Within r2SCAN+U, a hexagonal perovskite rubidium nickel trichloride(11-20) slab (outermost layer Cl, subsurface RbNiCl, from the bulk band edges) is found to have an IP of 7.27 eV. a BeSiSb₂(110) slab [I-42d, No. 122] (outermost layer Sb, subsurface BeSi, from the bulk band edges) was studied in HSE06, where its IP equals 4.98 eV.